Computed values

compound	space group	functional	remark	result
Sr6Te3SeS2	C2/m	r²SCAN+SOC	-	thermoelectric power of the undoped crystal along its lowest-resistivity direction at 900 K -317 uV/K; intrinsic Seebeck coefficient along the second most conductive axis at 900 K -298 uV/K; Seebeck coefficient S of the undoped material at 900 K along the principal axis of lowest conductivity -797 uV/K
KNdTe₂	R3̄m, No. 166	HSE06 hybrid DFT	-	intrinsic a-axis thermopower at 900 K -81 uV/K; Seebeck coefficient along c at zero doping and T = 900 K -731 uV/K
W₂SeS₃	Pm, No. 6	HSE06+SOC	-	thermoelectric power of the undoped crystal along its lowest-resistivity direction at 900 K -117 uV/K; intrinsic Seebeck coefficient along the second most conductive axis at 900 K -100 uV/K; Seebeck coefficient S of the undoped material at 900 K along the principal axis of lowest conductivity 14 uV/K
BaSrMgAsP	Cmc2₁, No. 36	r²SCAN+SOC	-	thermopower S (undoped, T = 600 K) -435 uV/K; thermopower S (undoped, T = 900 K) -327 uV/K
Ag₃VS₄	Pmn2₁, No. 31	HSE06+SOC	-	intrinsic a-axis thermopower at 900 K 701 uV/K; Sb (undoped, 900 K) 539 uV/K; Seebeck coefficient along c at zero doping and T = 900 K 21 uV/K
rock-salt samarium monobismuthide	-	r²SCAN+SOC	The undoped crystal's own electrons and holes change the coefficient by 10 μV/K or more up to 10²¹ per cm³ at 300 K, up to 10²¹ at 600 K and up to 10²¹ at 900 K, and the second set's often at heavier doping and lower temperature too. Those values, of which some even have their sign reversed, hang on the overlap, and on giving electrons and holes the same relaxation time. r2SCAN can close a real gap. In the DFT code and without spin-orbit coupling, HSE06 gives these bands no gap	thermopower S (undoped, T = 300 K) -9 uV/K; thermopower S (undoped, T = 600 K) -17 uV/K; thermopower S (undoped, T = 900 K) -22 uV/K
BaLaAuTeSe₂	Cmcm, No. 63	HSE06+SOC	-	thermopower S (undoped, T = 900 K) 38 uV/K
Cu3PS4	I-42m	r²SCAN+SOC	The undoped crystal's own electrons and holes change the coefficient by 10 μV/K or more up to 10¹⁸ per cm³ at 900 K, and the second set's often at heavier doping and lower temperature too. Those values hang on the gap, and on giving electrons and holes the same relaxation time. r2SCAN usually makes a gap too narrow. HSE06 gives these bands a gap of 2.11 eV	intrinsic a-axis thermopower at 600 K -276 uV/K; intrinsic a-axis thermopower at 900 K -206 uV/K; Seebeck coefficient along c at zero doping and T = 600 K 428 uV/K; Seebeck coefficient along c at zero doping and T = 900 K 423 uV/K
stannic sulfide	R3̄m, No. 166	r²SCAN+SOC	-	intrinsic a-axis thermopower at 900 K -685 uV/K; Seebeck coefficient along c at zero doping and T = 900 K 662 uV/K
Ge₂SeS	P2₁/m, No. 11	r²SCAN+SOC	The undoped crystal's own electrons and holes change the coefficient by 10 μV/K or more up to 10¹⁸ per cm³ at 900 K, and the second set's often at heavier doping and lower temperature too. Those values hang on the gap, and on giving electrons and holes the same relaxation time. r2SCAN usually makes a gap too narrow. HSE06 gives these bands a gap of 1.52 eV	thermoelectric power of the undoped crystal along its lowest-resistivity direction at 600 K -475 uV/K; thermoelectric power of the undoped crystal along its lowest-resistivity direction at 900 K -370 uV/K; intrinsic Seebeck coefficient along the second most conductive axis at 600 K -671 uV/K; intrinsic Seebeck coefficient along the second most conductive axis at 900 K -474 uV/K; Seebeck coefficient S of the undoped material at 600 K along the principal axis of lowest conductivity -225 uV/K; Seebeck coefficient S of the undoped material at 900 K along the principal axis of lowest conductivity -83 uV/K
Ba2Zn2P2O	C2/m	r²SCAN+SOC	The undoped crystal's own electrons and holes change the coefficient by 10 μV/K or more up to 10¹⁸ per cm³ at 900 K, and the second set's often at heavier doping and lower temperature too. Those values hang on the gap, and on giving electrons and holes the same relaxation time. r2SCAN usually makes a gap too narrow. HSE06 gives these bands a gap of 1.61 eV	thermopower S (undoped, T = 600 K) -480 uV/K; thermopower S (undoped, T = 900 K) -322 uV/K
MgGa2SiAs4	I-42m	HSE06+SOC	-	intrinsic a-axis thermopower at 900 K -544 uV/K; Seebeck coefficient along c at zero doping and T = 900 K -382 uV/K